Simulation summary

Nb<sub>4</sub>Mo<sub>8</sub>IrRh<sub>3</sub> (space group Cm) by HSE06 => computed band gap 0.00 eV
Mg<sub>3</sub>S<sub>2</sub>Te (space group P-3m1), -3% [11-20] uniaxial strain, lateral dimensions fixed by PBE0 => computed band gap 1.28 eV
Ti6C5S (space group C2/m) by HSE06 => computed band gap 0.00 eV
Cd<sub>2</sub>Hg<sub>4</sub>S<sub>3</sub>Se<sub>3</sub> (space group P3m1) by PBEsol => computed band gap 0.00 eV
Be2C (space group Fm-3m) by HSE06 => computed band gap 1.92 eV
ScSiGeTaO8 (space group I-4m2), +2.4% biaxial strain in the (001) plane, other dimensions held by B3LYP => computed band gap 5.51 eV
Li3AgF6 (space group R3) by HSE06 (remark: doubtful: a missing or small moment may come from starting with too little spin, or none) => computed band gap 0.00 eV
Fe<sub>4</sub>Si<sub>3</sub>Ge<sub>3</sub> (space group C222), +1.5% [001] uniaxial strain by r2SCAN => computed band gap 0.32 eV
alpha-lead monoxide, +1% [100] uniaxial strain by HSE06 => computed band gap 1.88 eV; vs experiment: unstrained PbO (α-PbO litharge, tetragonal, P4/nmm): band gap 1.92 eV
Hf4Ru5Zn (space group P4/mmm), at 15 GPa by TASK => computed band gap 0.00 eV
CdAsP (space group C2), 2 GPa by SCAN => computed band gap 0.00 eV
WMo<sub>6</sub> (space group I4/mmm) by TM => computed band gap 0.00 eV